cubic Hg4Pt in Im-3m, no. 229 was studied in r2SCAN, where its resistivity at 300 K equals 21 μΩ cm.
LiNiGe in P4/nmm was studied in r2SCAN, where its resistivity at 300 K equals 20 μΩ cm.
Within r2SCAN, tetragonal PbPt2Dy2 in P4/mbm, no. 127 is found to have a resistivity at 300 K of 23 μΩ cm.
hexagonal HfN in P63/mmc, no. 194 was studied in r2SCAN, where its resistivity at 300 K equals 32 μΩ cm. When HfN (NaCl type, Fm-3m) is measured, the resistivity is 32 μΩ cm.
Within r2SCAN, tetragonal Al9Co2Sr in I41/amd, no. 141 is found to have a resistivity at 300 K of 74 μΩ cm.
Hf3O in R-3c was studied in r2SCAN, where its resistivity at 300 K equals 48 μΩ cm.
Within r2SCAN, hexagonal AlNb2B6 in P6/mmm, no. 191 is found to have a resistivity at 300 K of 17 μΩ cm.
Within r2SCAN, orthorhombic Ga2Sc in Imma, no. 74 is found to have a resistivity at 300 K of 26 μΩ cm.
Within r2SCAN, rhombohedral HfLuN2 in R-3m, no. 166 is found to have a resistivity at 300 K of 12 μΩ cm.
Within r2SCAN, tetragonal Ir2BaAs2 in I4/mmm, no. 139 is found to have a resistivity at 300 K of 48 μΩ cm.
Within r2SCAN, rhombohedral Al6Zn8Cu3Sc2 in R-3m, no. 166 is found to have a resistivity at 300 K of 18 μΩ cm.
ErGa3 in Pm-3m was studied in r2SCAN, where its resistivity at 300 K equals 15 μΩ cm.
LuMgZn2 in Fm-3m was studied in r2SCAN, where its resistivity at 300 K equals 9 μΩ cm.
tetragonal Zn2Be5Cu2Ni5 in P4/mmm, no. 123 was studied in r2SCAN, where its resistivity at 300 K equals 6 μΩ cm.
Within r2SCAN, hexagonal Ti4GeB2N2 in P-6m2, no. 187 is found to have a resistivity at 300 K of 21 μΩ cm.
cubic CuLiSb in F-43m, no. 216 was studied in PBEsol, where its resistivity at 300 K equals 8 μΩ cm.
orthorhombic Ti4GeN2 in Cmcm, no. 63 was studied in r2SCAN, where its resistivity at 300 K equals 43 μΩ cm.
monoclinic Pd5Li6As in C2/m, no. 12 was studied in r2SCAN, where its resistivity at 300 K equals 14 μΩ cm.
Within PBEsol, hexagonal Sc3P2S in P63/mmc, no. 194 is found to have a resistivity at 300 K of 16 μΩ cm.
Within r2SCAN, half-Heusler AgMgSb is found to have a resistivity at 300 K of 33 μΩ cm.
Ti2Be2C3 in P-3m1 was studied in r2SCAN, where its resistivity at 300 K equals 16 μΩ cm.
Zr4MoGe3 in P-31m was studied in PBEsol, where its resistivity at 300 K equals 102 μΩ cm.
Within PBEsol, hexagonal Sn7Ga3Dy6 in P-6, no. 174 is found to have a resistivity at 300 K of 25 μΩ cm.
Within r2SCAN, cubic Ag2MgSc in Fm-3m, no. 225 is found to have a resistivity at 300 K of 14 μΩ cm.
Within PBEsol, PdAs2 in Pnnm is found to have a resistivity at 300 K of 19 μΩ cm.
tetragonal HfScN2 in P4/mmm, no. 123 was studied in r2SCAN, where its resistivity at 300 K equals 10 μΩ cm.
tetragonal Al9Ni in P4/mmm, no. 123 was studied in r2SCAN, where its resistivity at 300 K equals 5 μΩ cm.
CaCuZnAl3 in P-6m2 was studied in r2SCAN, where its resistivity at 300 K equals 12 μΩ cm.
Within r2SCAN, hexagonal InTi2B2 in P-6m2, no. 187 is found to have a resistivity at 300 K of 14 μΩ cm.
Within r2SCAN, PbW2O6 in Fm-3m is found to have a resistivity at 300 K of 10 μΩ cm.
hexagonal BeScSi in P63/mmc, no. 194 was studied in PBEsol, where its resistivity at 300 K equals 16 μΩ cm.
Within r2SCAN, tetragonal Ga3RuSc4 in P4/mmm, no. 123 is found to have a resistivity at 300 K of 22 μΩ cm.